thermal ALD of Al3Ta on Al-terminated Al3Ta(110) from TaCp(CO)4, then AlH3(N(CH3)3) (doses: 10 Pa for 2 s then 100 Pa for 10 s, with 5 s purges) was studied in a mean-field microkinetic model on r2SCAN+rVV10//rev-vdW-DF2 (worse than guessing on published processes) (remark: this model missed its lab check; the model has no sink for the precursor's carbon, so any that stays limits growth; saturation is unsure, as dense layers rebuild the surface; the cycles deposit an excess of the co-reactant's metal; the co-reactant alone keeps depositing its own metal), where its net Al atom uptake per ALD cycle at 400 °C equals 380000 atoms/nm² and its net Ta atom uptake per ALD cycle at 400 °C equals 0.00 atoms/nm².